Calculated properties

Formula  Space group  Case  Theory  Result
Al$_{16}$RuLa$_{47}$  I4/mmm  -  PBEsol  elastic shear modulus 23 GPa; elastic modulus 59 GPa
Cd$_2$HgF$_6$  P$\bar{6}$  -  r²SCAN+rVV10  heat of formation -2.23 eV/atom
Sn$_4$RuSr (105) surface  I4/mcm  -  r2SCAN  surface energy per unit area 0.74 J m⁻²
Hf3Nb2Si3  P63/mcm  -  r2SCAN  bulk modulus B 165 GPa
InAgGeS4  Pna21, no. 33  -  r2SCAN  volumetric mass density 4.16 g/cm^3; energy relative to competing phases 11 meV atom⁻¹; cohesive energy of the solid 3.49 eV/atom
MgLi$_2$Cl$_4$ (100) surface  Fd$\bar{3}$m  -  r²SCAN+rVV10  surface energy per unit area 0.38 J m⁻²
TiHg$_2$Te$_4$  I$\bar{4}$  copper at an interstitial site  r²SCAN+rVV10  relaxation volume of one Cu interstitial 13.7 Å3; net cell magnetic moment change ΔM for one added Cu atom 0.00 μ_B
Sn$_2$IrMg  Cmcm  -  optB86b-vdW  atomic volume 20.5 Å^3/atom
Ga$_2$KAsS$_2$  P$\bar{4}$m2  -  r²SCAN+rVV10  atomic volume 22.9 Å^3/atom
Cu$_3$O$_4$ (100) surface  C2/m  -  r²SCAN+U+rVV10  surface energy per unit area 0.48 J m⁻²
Ge$_5$Si  Cmc2$_1$  -  HSE06  theoretical band gap 0.62 eV
Nb$_5$Sc$_4$CuO$_{20}$  P2/c  -  r2SCAN  magnetization M 0.00 μ_B/atom
Ca4SmAsS4  I4/m  -  r²SCAN+rVV10  atomic volume 23.7 Å^3/atom
La$_5$Ge$_4$  Pnma  -  r2SCAN  elastic shear modulus 27 GPa; elastic modulus 70 GPa
Ni$_6$MoSi  Fm$\bar{3}$m  -  r2SCAN  magnetization M 0.22 μ_B/atom
BiB$_3$O$_6$ (BiBO)  Pca2$_1$  -  r2SCAN  heat of formation -2.31 eV/atom
Pt$_7$Lu$_6$Na (11$\bar{2}$0) surface  R$\bar{3}$  -  r2SCAN  surface energy per unit area 1.17 J m⁻²
Ca20Si8O33(CO3)3  P1  -  HSE06  theoretical band gap 5.12 eV
GdCuHg22Cd8S32  P-42m  -  r²SCAN+rVV10  elastic shear modulus 13 GPa; elastic modulus 37 GPa
Ti$_2$KOTe$_2$  P4/mmm  -  r²SCAN+rVV10  elastic shear modulus 30 GPa; elastic modulus 75 GPa
Mg2NiB6  Pbam  -  r2SCAN  atomic volume 8.9 Å^3/atom
Sn$_8$MoMg$_7$Sb$_{16}$ (210) surface  P$\bar{4}$  -  r²SCAN+rVV10  surface energy per unit area 0.64 J m⁻²
Ta3MoNi2N  Fd-3m  -  r2SCAN  magnetization M 0.00 μ_B/atom
SnSrSiO$_5$  C2/c  -  HSE06  static relative permittivity 12.0